DFT results

Compound & Case & Method & Remark & 0 K thermochemical threshold energy [eV] \\
\hline
gas-phase ion-pair formation e⁻ + Ru(OMe)2 → Ru(OMe)⁺ + OCH3⁻ + e⁻ & - & PBE0-D3(BJ)//ωB97X-D3(BJ) & not checked against measurements & 9.23 \\
reaction AsHF(g) + e⁻ → AsH⁻(g) + F(g) & - & CCSD(T)//ωB97X-D3(BJ) & not checked against measurements & 3.16 \\
the gas-phase ion-pair formation e⁻ + CoCp(PH3) → CoCp⁻ + PH3⁺ + e⁻ & - & r2SCAN-D4//ωB97X-D3(BJ) & not checked against measurements; a structure keeps a stray imaginary mode & 10.57 \\
the gas-phase ion-pair formation e⁻ + CH2Ph → C7H6⁺ (SMILES [CH]c1ccccc1) + H⁻ + e⁻ & parent molecule: benzyl radical & CCSD(T)//ωB97X-D3(BJ) & not checked against measurements & 11.41 \\